Calculated properties

orthorhombic Sr₂Pd₂Sn in Fdd2, orthorhombic by r2SCAN meta-GGA → V/N 25.9 Å³ per atom
Mg2RhH5 in I4mm by r²SCAN+rVV10 → V/N 8.9 Å³ per atom
tetragonal LiAgF₄ in I4/mcm, tetragonal by r2SCAN meta-GGA → V/N 11.7 Å³ per atom
NaLaGe in P-62m by r2SCAN meta-GGA → V/N 26.7 Å³ per atom
CuZnMnO4 in Imma by r²SCAN+U → V/N 10.3 Å³ per atom
monoclinic Rb₂RhO₂ in C2/m, monoclinic by r2SCAN meta-GGA → V/N 22.4 Å³ per atom
tetragonal CsRbSe in P4/nmm, tetragonal by r²SCAN+rVV10 → V/N 45.3 Å³ per atom
trigonal K₃Sn₂HO₃ in P-3m1, trigonal by vdW-DF3-opt2 → V/N 23.5 Å³ per atom
triclinic zirconium dibromide in P-1, triclinic by r²SCAN+rVV10 → V/N 27.5 Å³ per atom
NaFeF6 in P42nm by r²SCAN+U → V/N 14.4 Å³ per atom
orthorhombic NaCuTiSe₃ in Cmcm, orthorhombic by r2SCAN meta-GGA → V/N 20.6 Å³ per atom
cubic Hf₂CuZn in Fm-3m, cubic by r2SCAN meta-GGA → V/N 17.3 Å³ per atom